Computed values

Within LAK, RaBaSe2 (P4/mmm) (1 + 1 superlattice) is found to have a volume of 39.6 Å³ per atom.
Within DFT (PBEsol), Al2YB2N5 (Imm2) is found to have a theoretical smallest direct gap of 1.149 eV.
Within hybrid DFT (HSE06), Y3MgO (Pmmm) is found to have an energy of formation of -1.19 eV per atom.
HfY3Mg2 (P4/mmm) was studied in MACE-MPA-0 (machine-learned potential) (remark: without LO-TO splitting), where its top optical phonon equals 200 cm⁻¹.
Within hybrid DFT (HSE06), ZnCaO2 (Cmcm) is found to have a volume of 12.4 Å³ per atom.
Within DFT (r2SCAN), Sn4NiRu (R-3m) is found to have a density of states within about 0.2 eV of the Fermi level of 0.443 states/eV per atom.
SnZrSe2Te2 (Pm) was studied in BEEF-vdW, where its volume equals 32.6 Å³ per atom.
Within HISS, KIn2 (Imma) is found to have a density of states within about 0.2 eV of the Fermi level of 0.518 states/eV per atom.